Calculated properties

1. ScAgGe in P$\bar{6}$2m, #189: r²SCAN crystal density 6.79 g/cm3, decomposition energy ΔE$_{d}$ (compound minus competing phases) -5 meV per atom, cohesion energy 4.19 eV atom⁻¹, density of states at the Fermi level 0.15 per eV per atom
2. TiBe$_{2}$ in P6/mmm, #191: r²SCAN magnetic moment per atom 0.00 μB/atom
3. NbSe$_{2}$Cl$_{2}$ in C2/m, #12, gap: HSE06, wavelength: 589, thickness: 500: r²SCAN+rVV10 with independent particles and HSE06's gap, at long wavelengths long-wavelength refractive index (IPA) 2.60, independent-particle birefringence Δn in the long-wavelength limit 0.227
4. TlLa5Se8 in I-4: r²SCAN+rVV10 average volume per atom 27.1 Å^3/atom